Sn₂Rh₂Sr (P4/nmm), neutral Rh on the Sn site (4-fold site), cell size N_atoms = 30; AM05; electronic density of states near the Fermi level (within about 0.4 eV): 0.615 states/eV per atom